First-principles data

RPBE//r²SCAN+rVV10 gives the removal of one surface atom as SiCl3(g) on initially bare Si0.5Ge0.5(100), with buckled dimers (p(2×2)), after adsorbing 4.9 HCl per nm² (1.23 nm^2 surface supercell) (remark: not checked against measurements; a rebuilt layer, which a real surface needn't reach; an upper bound; one random arrangement of the alloy) an E_removal (easiest site found, any ligands from the surface) of 2.06 eV. transition-state theory on optB88-vdW//r²SCAN+rVV10 predicts that dicarbonyl(cyclopentadienyl)(ethyl)ruthenium adsorbed on a full inhibitor layer of acetic acid (bound by AcOH → C2H3O2* + ½ H2; 7.6 per nm²) on clean Ru(0001) (1.57 nm² slab cell, gas phase at 10 Pa) (remark: not checked against measurements; with estimated vibrations) has a log10 θ_eq of the intact molecule at 250 °C, neglecting reactions of -9.1. B3LYP-D4/C-PCM with 12 explicit outer waters predicts that the aqueous [Sc(C2H5NO2)(OH)(H2O)4]²⁺ ion (pentagonal bipyramidal, singlet, ligand bound by 2 carboxyl O, protonated at amine N; ligand, in any protonation state: glycinate) has an avg. d(Sc–O_carboxyl) of 2.305 angstrom, an average scandium–hydroxide bond distance of 1.953 angstrom, a mean Sc–O(H2O) bond length of 2.219 angstrom, a count of donated hydrogen bonds to outer-sphere water of 10 and a number of solute–outer water hydrogen bonds with the solute as acceptor of 3. transition-state theory on rev-vdW-DF2//r²SCAN+rVV10 predicts that HfCl4 adsorbed on a full inhibitor layer of diethyl disulfide (bound by Et2S2 → 2 C2H5S*; 2.7 per nm²), less one molecule per cell, on bare W(110) (1.48 nm² cell) (remark: not checked against measurements; it binds more strongly between the inhibitors; with estimated vibrations) has an Arrhenius desorption activation energy of the intact molecule at 250 °C of 0.39 eV, a decadic logarithm of the molecular desorption rate constant in s⁻¹ at 150 °C of 11.8 and a decadic logarithm of the molecular desorption rate constant in s⁻¹ at 250 °C of 12.7. r²SCAN ΔSCF on r²SCAN+rVV10 geometries gives a surface Si atom (bonded to 3 Si, and to O of the adsorbate; level with the adsorbate-free surface's top heavy atom) beside reacted HCOOH (turned into CH3O2 (with H from the slab, on Si)) on 2×1-reconstructed Si(100) slab with both atoms of every dimer singly H-terminated (adsorbate coverage of 0.85 per nm²) (remark: other products may be lower) a Si 2p3/2 binding energy (referenced to the vacuum level of the adsorbate-free surface, calibrated to one measured line) of 104.73 eV, a silicon 2p3/2 core-electron binding energy shift (ΔCEBE) from the same level in the substrate of 0.88 eV, a Si 2p3/2 BE shift from the substrate line (initial-state part only) of 0.53 eV and a final-state contribution to the Si 2p3/2 core-level shift relative to the substrate peak of 0.35 eV. HSE06 (partly with r²SCAN force constants) + T-matrix and Boltzmann transport predicts that Pt on Al's site in wurtzite AlN (P63mc) (charge -3, Pt relaxed off the site, no free-carrier scattering, averaged over directions) (remark: the same calculation in r2SCAN missed its lab check on dopants that give free carriers; the defect's scattering is probably a little low) has a lattice thermal conductivity κ_L (300 K, 1e17 defects/cm³) of 335 W/(m·K), a lattice thermal conductivity at 300 K for a defect concentration of 1 × 10¹⁸ cm⁻³ of 307 W/(m·K), a κ_L at 300 K with 1 × 10¹⁹ defects/cm³ of 216 W/(m·K) and a phonon thermal conductivity at 300 K and a defect density of 1 × 10²⁰ cm⁻³ of 78.0 W/(m·K). LAK on r²SCAN geometries gives a Ga atom (neighbours O at 1.89, 1.91, 2.03 and 2.06 Å; H at 1.52 Å; nearest metal Ga at 2.84 Å; 1.52 Å from the defect) at an O vacancy holding one H (charge -1; as H on metal; the missing O was bonded to 3 Ga; nearest metals Ga at 1.6 Å, Ga at 1.6 Å, Ga at 2.1 Å, Ga at 3.3 Å and Ga at 3.4 Å) in amorphous Ga2O3 (a-Ga2O3) (remark: such values missed their lab check; a learned potential made the glass; metals trap two of the electrons, and in HSE06 such forms are almost never as stable as charge +1) a gallium-71 quadrupolar coupling C_Q of -36.9 MHz and an EFG tensor asymmetry of 0.19. LAK + Landauer transport predicts that the asymmetric 27.8° grain boundary (2 -8 7)/(-10 4 1) (Σ13) in fcc Cu (remark: the same calculation in r2SCAN missed its lab check) has a Sharvin-corrected specific resistance of 0.179 fΩ m², an average electron reflection coefficient, incident from the (2 -8 7) grain of 17.7 %, an average electron reflection coefficient, incident from the (-10 4 1) grain of 16.5 % and a ballistic Landauer conductance per unit area of 0.9559 ×10¹⁵ S/m². r²SCAN on r²SCAN+rVV10 geometries gives an I atom (no bond to the surface; accepting 3 H bonds from O) of reacted HI (split into I (with no bond to the surface) and H (on O)) on hydroxylated α-Al2O3(0001) (15.3 bridging OH/nm²) (adsorbate coverage of 0.73 per nm²) (remark: other products may be lower) a net Bader charge of the iodine atom in the ground state of -0.72 e, a QTAIM charge of I in the presence of the core hole, including the hole's charge of 0.10 e and a ΔN_Bader of the adsorbate (core-hole state minus ground state, overestimates charge transfer) of 0.19. transition-state theory on rev-vdW-DF2//r²SCAN+rVV10 gives the reaction O-[C4H12NSi]* + HfCpCl3 → O-Hf(C5H5)Cl2* + [C4H12NSi]Cl (HfCpCl3 = trichloro(cyclopentadienyl)hafnium) at a full inhibitor layer of bis(dimethylamino)dimethylsilane (bound by SiMe2(NMe2)2 + H* → SiC4H12N* + C2H7N; 1.7 per nm²) on amorphous HfO2 with 6.7×10¹⁴ OH/cm² (1.19 nm² slab cell, gas phase at 10 Pa) (remark: not checked against measurements; an unconfirmed saddle; one patch of a glass that a learned potential made; with estimated vibrations) a log10(net TOF / s⁻¹) at 150 °C, without competing reactions of -20.4, a log10(net TOF / s⁻¹) at 250 °C, without competing reactions of -16.9 and a log10(net TOF / s⁻¹) at 350 °C, without competing reactions of -14.5. PBEsol + transition-state theory with r²SCAN vibrations gives a vacant Al site on the (111) surface of cubic L12 Al3Zr with mixed Al/Zr termination (unreconstructed) (remark: the same calculation in r2SCAN missed its lab check on pure metals' adatoms) a log10 of the defect diffusivity in cm²/s at 300 °C of -11.7, a lg(δD) for surface mass transport, δD in cm³/s, T = 100 °C, stoichiometric crystal of -48.5, a lg(δD) for surface mass transport, δD in cm³/s, T = 300 °C, stoichiometric crystal of -34.8 and a lg(δD) for surface mass transport, δD in cm³/s, T = 400 °C, stoichiometric crystal of -31.0. HSE06 hybrid DFT predicts that a Ti substitutional on Si complexed with a missing Si atom (TiSi–VSi) in 4H-SiC (4H polytype, charge -2, spin 1, on the hexagonal site of Si and the quasi-cubic site of Si, about Cs symmetry, nucleus: Si with 4 C at 1.84 to 1.91 Å, 3.65 Å from the atom with the most spin) (remark: the isotropic part lacks core polarization) has a ²⁹Si a_iso of 12.2 MHz and an anisotropic HF interaction constant b for ²⁹Si (defined by A∥ = a + 2b) of 0.11 MHz. PBE0-D3(BJ)/SMD//B3LYP-D4 gives Ge–Ge scission by HF in aqueous media (germanium modeled as the GeH(GeH3)2–GeH3 cluster) (explicit solvation by 3 extra waters, 1 molar etchant, direct channel, not via an adduct) (remark: this method missed its lab check; ωB97M-V's barriers for Ge and SiGe are far above those from measured etch rates) a maximum Gibbs energy rise from the reactants or any minimum to a later transition state at 25 °C of 169.9 kJ/mol and a log10 of the reaction rate per bond in 1/s from the Eyring equation at 25 °C with 1 M etchant of -17.0. LAK predicts that F on O's site in a stack of amorphous HfO2 between TiN(001) electrodes with 5.2 more O per nm² (1.9 Å from the electrode's outer plane at interface 1, at a site bonded to 1 Hf + 1 Ti, 8.6×10¹³ per cm²) (remark: one site in one model; only its sign was checked against measurements) has a change in electron barrier height, ΔΦ_B,n (positive = higher EWF) of -0.10 eV. transition-state theory on rev-vdW-DF2//r²SCAN+rVV10 predicts that the reaction Ru(EtCp)2 → C14H17Ru* + H* (by C-H scission; Ru(EtCp)2 = bis(ethylcyclopentadienyl)ruthenium) at a full inhibitor layer of butanal (bound by butanal → C4H7O* + ½ H2; 5.9 per nm²) on bare Mo(110) (1.54 nm² cell, gas at 10 Pa) (remark: not checked against measurements; a higher saddle may lie on the way; assumes that the H is carried off; the inhibitors move aside, over an unknown barrier; with estimated vibrations) has a log10(net TOF / s⁻¹) at 150 °C, without competing reactions of -30.1, a log10(net TOF / s⁻¹) at 250 °C, without competing reactions of -24.6 and a log10(net TOF / s⁻¹) at 350 °C, without competing reactions of -20.9. binary-encounter-Bethe (BEB) theory on Hartree-Fock orbitals with an ωB97M-V threshold gives gaseous BiMe3 (name: trimethylbismuth) (remark: not checked against measurements) a total EI cross section (70 eV) of 14.1 Å², a total EI cross section (100 eV) of 13.3 Å², a total EI cross section (200 eV) of 10.1 Å², a total EI cross section (500 eV) of 5.71 Å² and a total EI cross section (1000 eV) of 3.41 Å².